Calculated properties

compound & system & method & maximum pinhole diameter [Å] \\
\hline
clean Ru(0001) & full inhibitor layer of pinacolborane (bound by HBpin → BC6H12O2* + ½ H2), 1.57 nm² cell, 2.5 molecules per nm² & r²SCAN+rVV10 & 1.5 \\